Simulation summary

Crystal	Space group	Method	Remark	Result
Be$_2$PbGe$_2$	No. 129	WC	-	theoretical band gap 0.00 eV
TiTa	Cmmm	PET-OMat-S (machine-learned potential)	without LO-TO splitting	maximum zone-center phonon frequency (no LO-TO splitting) 166 cm⁻¹